First-principles data

According to r²SCAN, a missing N atom near the SiO2-on-Si3N4 interface (0.7 Å from interface 1 in a-Si3N4, coordinated by 3 Si) (remark: one site in one model; shallow levels aren't counted; the defect moves or rebonds away from this site) has a stable charge with the Fermi level at the VBM of amorphous Si3N4 of 1 e and a stable charge with the Fermi level at the CBM of amorphous Si3N4 of -1 e.